{"formula": "2H-WS2 (P63/mmc) with Nb on 4.17% of the W sites (7.7×10²⁰ cm⁻³)", "case": "bulk layered crystal, periodic array of neutral dopants, at the undoped r2SCAN+rVV10 lattice, no spin-orbit coupling", "xc": "HSE06 on r2SCAN+rVV10 geometries", "remark": "this method missed its lab check", "computed bandgap shift of the undoped host with the same number of holes and a uniform compensating background [eV]": -0.039, "conductivity effective mass of the undoped host with an equal hole concentration in jellium [m₀]": 0.720, "unscreened plasmon energy of the undoped host at matched hole density in a homogeneous neutralizing background [eV]": 1.21}
{"formula": "aqueous equilibrium [NbO(O2)2(H2O)2]⁻ + H2O2 ⇌ [Nb(O2)3(H2O)]⁻ + 2 H2O", "case": "ligand, in any protonation state: peroxide", "xc": "r2SCAN-D4/SMD//B3LYP-D4 with no outer waters", "remark": "not checked against measurements, and ωB97M-V/SMD's mean absolute error on binding constants is 8.1 log units", "log10 equilibrium constant (25 °C)": 6.0}
{"formula": "AlB2-type YB2", "sg": "P6/mmm", "case": "r2SCAN structure", "xc": "r2SCAN + spin-orbit coupling", "(ρ₀λ)_a, constant mean free path [×10⁻¹⁶ Ω m²]": 11.2, "ρ₀λ product along c (constant mean free path approximation) [×10⁻¹⁶ Ω m²]": 15.1, "resistivity-mean free path product ρλ in the constant-λ approximation (from the orientationally averaged conductivity) [×10⁻¹⁶ Ω m²]": 12.2}
{"formula": "gas-phase dissociative electron attachment e⁻ + dmp → (CH3)2NCH2CH2CH⁻ + H", "case": "parent molecule: 3-dimethylaminopropyl radical", "xc": "ωB97M-V//ωB97X-D3(BJ)", "remark": "not checked against measurements", "thermodynamic threshold energy at 0 K [eV]": 3.96}